crystal  system  method  remark  quadrupole coupling C_Q of ²H [MHz]  field-gradient asymmetry η
amorphous InGaZnO₄  H atom (of a hydroxyl; nearest O at 0.992 and 1.68 Å; its O has Zn at 2.04 Å (which has 4 O), In at 2.10 Å (4 O)) at interstitial H (charge -1; as a hydroxyl; nearest metals Zn at 2.6 Å, Ga at 2.7 Å, In at 2.7 Å, Zn at 2.8 Å and Ga at 2.8 Å)  LAK on r2SCAN geometries  such values missed their lab check, which had only other elements; a learned potential made the glass; metals trap two of the electrons, and in HSE06 such forms are almost never as stable as charge +1  0.207  0.05
amorphous oxide with a metal composition of In:Ga:Zn = 1:1:4  H atom (neighbours Zn at 1.63 Å (which has 3 O), Zn at 1.67 Å (3 O); nearest O at 2.41 and 2.85 Å) at an O vacancy holding one H (charge -1; as H on metal; the missing O was bonded to 1 Ga and 2 Zn; nearest metals Zn at 1.6 Å, Zn at 1.7 Å, Zn at 2.1 Å, Zn at 2.2 Å and Zn at 3.3 Å)  r²SCAN  such values missed their lab check, which had only other elements; a learned potential made the glass; it may ionize in a larger cell; metals trap two of the electrons, and in HSE06 such forms are almost never as stable as charge +1; includes a lasting rearrangement of the glass  0.079  0.20
amorphous oxide with a metal composition of In:Ga:Zn = 2:1:1  H atom (of a hydroxyl; nearest O at 0.986 and 1.89 Å; its O has Ga at 1.98 Å (which has 5 O), In at 2.32 Å (5 O), In at 2.34 Å (5 O)) at interstitial H (charge +1; as a hydroxyl; nearest metals Ga at 2.4 Å, In at 2.7 Å, In at 2.8 Å, Ga at 2.9 Å and Zn at 3.0 Å)  LAK on r2SCAN geometries  such values missed their lab check, which had only other elements; a learned potential made the glass  0.232  0.07
amorphous oxide with a metal composition of In:Ga:Zn = 5:1:3  H atom (neighbours In at 1.88 Å (which has 6 O), In at 1.91 Å (5 O); nearest O at 2.29 and 2.41 Å) at interstitial H (charge -1; as H on metal; nearest metals In at 1.9 Å, In at 1.9 Å, In at 2.5 Å, In at 2.8 Å and Zn at 3.3 Å)  HSE06 on r2SCAN geometries  such values missed their lab check, which had only other elements; a learned potential made the glass; usually not the lowest form at this charge  0.044  0.55
In-Ga-O in the amorphous phase (In:Ga at. ratio 3:1)  H atom (neighbours In at 1.70 Å (which has 4 O), In at 2.03 Å (4 O); nearest O at 2.30 and 2.52 Å) at an O vacancy holding one H (charge -1; as H on metal; the missing O was bonded to 4 In; nearest metals Ga at 1.6 Å, In at 2.2 Å, In at 2.3 Å, In at 2.6 Å and In at 3.7 Å)  r²SCAN  such values missed their lab check, which had only other elements; a learned potential made the glass; it may ionize in a larger cell; metals trap two of the electrons, and in HSE06 such forms are almost never as stable as charge +1  0.083  0.14
amorphous oxide with a metal composition of In:Ga:Zn = 1:1:2  H atom (of a hydroxyl; nearest O at 0.967 and 2.64 Å; its O has Zn at 2.00 Å (which has 4 O), Zn at 2.04 Å (4 O), In at 2.39 Å (6 O); H at 2.10 Å) at an O vacancy holding two H (charge +2; as one H on metal and a hydroxyl; the missing O was bonded to 2 In and 2 Zn; nearest metals In at 2.0 Å, Zn at 2.5 Å, In at 2.8 Å, Zn at 3.1 Å and Zn at 3.5 Å)  HSE06 on r2SCAN geometries  such values missed their lab check, which had only other elements; a learned potential made the glass  0.301  0.02
amorphous oxide with a metal composition of In:Ga:Zn = 4:1:1  H atom (of a hydroxyl; nearest O at 1.014 and 1.56 Å; its O has In at 2.10 Å (which has 5 O), In at 2.13 Å (5 O)) at interstitial H (charge -1; as a hydroxyl; nearest metals In at 2.4 Å, In at 2.4 Å, In at 2.5 Å, In at 2.9 Å and Ga at 3.0 Å)  LAK on r2SCAN geometries  such values missed their lab check, which had only other elements; a learned potential made the glass; metals trap two of the electrons, and in HSE06 such forms are almost never as stable as charge +1; includes a lasting rearrangement of the glass  0.152  0.11
amorphous In2O3  H atom (neighbours In at 1.93 Å (which has 5 O), In at 2.03 Å (6 O); nearest O at 2.53 and 2.59 Å) at interstitial H (charge -1; as H on metal; nearest metals In at 1.9 Å, In at 2.0 Å, In at 2.9 Å, In at 3.0 Å and In at 3.2 Å)  LAK on r2SCAN geometries  such values missed their lab check, which had only other elements; a learned potential made the glass; usually not the lowest form at this charge; the sign means little, as η is near 1  -0.026  0.90
In-Zn-O in the amorphous phase (In:Zn at. ratio 1:1)  H atom (neighbours In at 1.97 Å (which has 5 O), In at 1.98 Å (5 O); nearest O at 2.56 and 2.79 Å) at an O vacancy holding one H (charge +1; as H on metal; the missing O was bonded to 4 In; nearest metals In at 2.1 Å, In at 2.1 Å, In at 2.4 Å, In at 2.5 Å and In at 3.6 Å)  LAK on r2SCAN geometries  such values missed their lab check, which had only other elements; a learned potential made the glass  0.049  0.24
Ga-Zn-O in the amorphous phase (Ga:Zn at. ratio 5:1)  H atom (neighbours Ga at 1.61 Å (which has 3 O), Ga at 1.76 Å (3 O); nearest O at 2.40 and 2.65 Å) at an O vacancy holding two H (charge 0; as two H on metals; the missing O was bonded to 3 Ga; nearest metals Ga at 1.6 Å, Ga at 2.0 Å, Ga at 2.1 Å, Ga at 3.5 Å and Ga at 3.5 Å)  r²SCAN  such values missed their lab check, which had only other elements; a learned potential made the glass  0.091  0.17
amorphous In-Ga-Zn oxide (In:Ga:Zn = 4:2:3)  H atom (neighbours Ga at 1.73 Å (which has 4 O), In at 1.97 Å (5 O); nearest O at 2.65 and 2.66 Å) at an O vacancy holding one H (charge +1; as H on metal; the missing O was bonded to 2 In and 1 Ga; nearest metals Ga at 1.7 Å, In at 2.2 Å, In at 2.3 Å, Zn at 2.7 Å and Zn at 3.5 Å)  r²SCAN  such values missed their lab check, which had only other elements; a learned potential made the glass  0.055  0.34
In-Ga-O in the amorphous phase (In:Ga at. ratio 1:2)  H atom (of a hydroxyl; nearest O at 0.973 and 1.97 Å; its O has Ga at 1.92 Å (which has 5 O), Ga at 2.04 Å (5 O)) at interstitial H (charge +1; as a hydroxyl; nearest metals Ga at 2.4 Å, Ga at 2.4 Å, Ga at 2.7 Å, Ga at 2.8 Å and Ga at 3.0 Å)  HSE06 on r2SCAN geometries  such values missed their lab check, which had only other elements; a learned potential made the glass; includes a lasting rearrangement of the glass  0.269  0.05
amorphous oxide with a metal composition of In:Ga:Zn = 1:2:1  H atom (neighbours Ga at 1.56 Å (which has 3 O), In at 2.22 Å (4 O); nearest O at 2.48 and 2.73 Å) at an O vacancy holding one H (charge -1; as H on metal; the missing O was bonded to 1 In, 1 Ga and 1 Zn; nearest metals Ga at 1.7 Å, In at 2.1 Å, Zn at 2.5 Å, Ga at 2.9 Å and Ga at 3.1 Å)  r²SCAN  such values missed their lab check, which had only other elements; a learned potential made the glass; it may ionize in a larger cell; metals trap two of the electrons, and in HSE06 such forms are almost never as stable as charge +1  0.072  0.16